Computed values

Nb(110)/C54-structured TiSi2(111) interface / r2SCAN+rVV10 / metal–substrate distance: 1.79 Å
InxGa1−xAs (x = 0.375)/GaAs heterostructure (substrate: GaAs(001)) / HSE06 + spin-orbit coupling / CBM of GaAs relative to In0.375Ga0.625As: 0.328 eV / VBM of In0.375Ga0.625As relative to GaAs: 0.154 eV / theoretical E_g(In0.375Ga0.625As): 0.823 eV / theoretical E_g(GaAs): 1.304 eV
amorphous La2Sn2O7 on a 4H-SiC substrate / r2SCAN (remark: a learned potential made the glass) / gate insulator density ρ_ins: 6.248 g/cc / ε_inf (insulator): 4.006
WB2 contact on α-Ga2O3(0001) / r2SCAN with HSE06 band edges (remark: this method failed its lab check) / n-type barrier height: 0.36 eV / p-type barrier height: 4.26 eV
InP/In0.375Al0.3125Ga0.3125As heterostructure (substrate: InP(001)) / HSE06 + spin-orbit coupling / CBM of In0.375Al0.3125Ga0.3125As relative to InP: 0.050 eV / VBM of InP relative to In0.375Al0.3125Ga0.3125As: -0.307 eV / theoretical E_g(InP): 1.384 eV / theoretical E_g(In0.375Al0.3125Ga0.3125As): 1.127 eV
Zn(0001)/Mo2C(101) interface / r2SCAN+rVV10 / metal–substrate distance: 1.65 Å
NbB contact on ZnO(10-10) / r2SCAN with HSE06 band edges (remark: this method failed its lab check) / n-type barrier height: 0.03 eV / p-type barrier height: 2.47 eV
orthorhombic MgB7(010)/cubic AgBr(100) / r2SCAN+rVV10 / work of separation W_sep: 1.65 J/m^2 / shortest film–substrate distance: 2.09 Å / interface dipole barrier: -1.04 eV
Pm-3m YMg(100) on Cm ScAl3N4(010) [wurtzite (11-20)] / r2SCAN+rVV10 / shortest film–substrate distance: 2.15 Å / interface dipole barrier: 0.16 eV
crystalline HfZrC2 on amorphous Al2O3, interfacial oxygen 7 nm⁻² / r2SCAN (remark: a learned potential made the glass) / workfunction of the detached gate metal: 4.632 eV
face-centered cubic Ag(111)/TiO2(100) [P4_2/mnm] contact / r2SCAN+rVV10 with HSE06 band edges (remark: this method failed a lab check: a barrier's change between two metals on one substrate) / n-type barrier height: 0.47 eV / p-type barrier height: 2.91 eV [experiment: Ag on TiO2: Schottky barrier for electrons 0.9 eV (film, approximate, after annealing at 250 C in air, I-V)]
amorphous Ta0.6Si0.4O2.3 on a GaN substrate / r2SCAN with hybrid band edges (remark: a learned potential made the glass; this method failed a lab check: barrier for electrons) / electron tunneling barrier: 1.824 eV